First-principles data

Crystal  Space group  Case  Method  Remark  Result
ZnInGaO4  R3m  Ta on Ga's site  r2SCAN  -  Bader charge of the Ta atom (defect charge +2) 2.94 e
2H-WS2  -  Ta_i  r2SCAN+rVV10  -  Bader charge of the Ta atom (defect charge +2) 1.56 e; Bader charge of the Ta atom (defect charge -1) 1.35 e
YAG (Y3Al5O12)  Ia-3d  Ta_i  r2SCAN  this charge state isn't settled  Bader charge of the Ta atom (defect charge +1) 0.90 e
monoclinic As2Se3  P21/c  Ta_i  r2SCAN+rVV10  -  Bader charge of the Ta atom (defect charge +4) 1.79 e; Bader charge of the Ta atom (defect charge +1) 1.65 e; Bader charge of the Ta atom (defect charge -1) 1.66 e; Bader charge of the Ta atom (defect charge -2) 1.64 e
1T-HfS2  -  Ta_i  r2SCAN+rVV10  -  Bader charge of the Ta atom (defect charge +5) 2.29 e; Bader charge of the Ta atom (defect charge +4) 2.09 e; Bader charge of the Ta atom (defect charge +2) 1.72 e; Bader charge of the Ta atom (defect charge +1) 1.58 e; Bader charge of the Ta atom (defect charge 0) 1.55 e